DFT results

| crystal | symmetry | system | theory | remark | result |
|---|---|---|---|---|---|
| In-Ga-O in the amorphous phase (In:Ga at. ratio 3:1) | - | O atom (bonded to 3 In and 1 Ga at 1.92 to 2.42 Å) (the lower in coupling of 2 such), defect-free, quenched sample 3 | r²SCAN | such values missed their lab check; a learned potential made the glass | electric quadrupole coupling constant C_Q of the O-17 nucleus -2.51 MHz; asymmetry η_Q of the quadrupole coupling tensor 0.82 |
| B-niobium(V) oxide | C2/c | As substitutional on Nb | DD-RSH-CAM | - | minimum stable charge state -2 e |
| Mo self-adatom on Mo(110) with 25 at.% Ir in the outermost layer | - | - | transition-state theory on r2SCAN+rVV10 | not checked against measurements; the added element's arrangement is assumed | k_hop per path along the easiest direction (T = 25 °C) 7.6e-07 s⁻¹; k_hop per path along the easiest direction (T = 100 °C) 0.0042 s⁻¹; k_hop per path along the easiest direction (T = 250 °C) 77 s⁻¹; k_hop per path along the easiest direction (T = 400 °C) 18000 s⁻¹ |
| CrB-type strontium monogermanide | - | r2SCAN structure, axes c < a < b | HSE | - | ρλ along the a axis at constant λ 44.3 ×10⁻¹⁶ Ω m²; product of bulk resistivity and electron mean free path for current along b, with constant mean free path 98.3 ×10⁻¹⁶ Ω m²; ρλ along the c axis at constant λ 27.7 ×10⁻¹⁶ Ω m²; resistivity times electron mean free path (same λ for all states, from the directional mean of the conductivity) 43.6 ×10⁻¹⁶ Ω m² |
| homogeneous gas-phase protolytic reaction between ZrF₄ and HI producing ZrF₃I and HF | - | - | transition-state theory with Eckart tunneling on ωB97M-V//ωB97X-D3(BJ) | this method missed its lab check on rates | decadic logarithm of the reaction rate constant in cm³ per molecule per second at 100 °C in the high-pressure limit -17.8; decadic logarithm of the reaction rate constant in cm³ per molecule per second at 200 °C in the high-pressure limit -16.7; decadic logarithm of the reaction rate constant in cm³ per molecule per second at 300 °C in the high-pressure limit -15.9; decadic logarithm of the reaction rate constant in cm³ per molecule per second at 400 °C in the high-pressure limit -15.4 |
| O interstitial in an amorphous In-Zn mixed oxide (In:Zn = 1:3 by moles of metal) | - | charge -1, with O bonded to Zn at 1.98 Å, Zn at 1.99 Å, Zn at 2.03 Å, In at 2.37 Å | r²SCAN | a learned potential made the glass | Bader charge q_Bader of that O -1.22 e |
| reaction Al(CH3CH(CH2)CH3)3Cl* + ScCp2* → Sc(CH3CH(CH2)CH3)Cp2* + Al(CH3CH(CH2)CH3)2Cl* on Al/Sc-terminated Al3Sc(111) | - | - | rev-vdW-DF2 | this method missed its lab check | energy barrier measured from the isolated adsorbed reactants 1.49 eV |
| rock-salt magnesium oxide | - | B substitutional on Mg complexed with a B substitutional on Mg, in its lowest form at each charge | HSE | not checked against measurements | (+2/0) charge transition level above the VBM at -1.5% hydrostatic volume change 3.685 eV; (+2/0) charge transition level above the VBM at +1.5% hydrostatic volume change 3.741 eV; defect level (+2/0) above E_v with -2% biaxial strain in the (001) plane, in the energetically preferred orientation 3.635 eV; defect level (+2/0) above E_v with +2% biaxial strain in the (001) plane, in the energetically preferred orientation 3.746 eV; ε(+2/0) − E_VBM for the lowest-energy orientation under [110] uniaxial stress at -1% strain 3.650 eV; ε(+2/0) − E_VBM for the lowest-energy orientation under [110] uniaxial stress at +1% strain 3.656 eV |
| Mn at the Σ9 (221)[1-10] symmetric tilt grain boundary in fcc Cu | - | substituting for Cu, 5.21 solute atoms per nm² | r²SCAN | - | nearest-neighbor Mn-Cu distance (shortest) 2.46 Å; minimum Mn–Mn separation 2.53 Å; q_Bader(Mn solute) 0.58 e; solute-induced expansion normal to the boundary (relative to the clean boundary) 0.08 Å; magnetic moment of the Mn solute 3.88 Bohr magnetons |
| clean arsenic-terminated silicon (001) surface, 2×1 | - | reaction Bi (adatom) + As (top layer) → Bi (top layer) + As (adatom) (an adatom's exchange into the top layer), 2.36 nm² cell | rev-vdW-DF2//r2SCAN+rVV10 | not checked against measurements | reaction energy (negative = exothermic) 0.71 eV; ΔE_r to the product at the lowest-energy site found 0.55 eV |
| otherwise H-covered (11-20) surface of 4H-SiC | - | reaction SiH3* → SiH2* + H* (decomposition of an adsorbed fragment; the group's H moves to a surface C atom that is bonded to its site) at two bonded surface atoms (Si-SiH3 and bare C), 1.07 nm² cell | ωB97M-V//r2SCAN+rVV10 with a CCSD(T) cluster correction | r2SCAN+rVV10 missed its lab check on barriers | activation energy 1.27 eV; backward reaction barrier 1.93 eV |
| hydrogenation of the surface acac ligand to Hacac* by CH₃OH*, leaving CH₃O*, on Ir(111) | - | Hacac: acetylacetone (enol), acac: acetylacetonate | rev-vdW-DF2 | this method missed its lab check; the top lies below the separated reactants or products | energy barrier measured from the isolated adsorbed reactants 0.09 eV |